{"formula": "rhombohedral RbBr₂Cl", "sg": "R3m", "xc": "r2SCAN+rVV10 with independent particles and HSE06's gap, at 589 nm", "birefringence at 589 nm, if that lies below the direct gap": 1.106}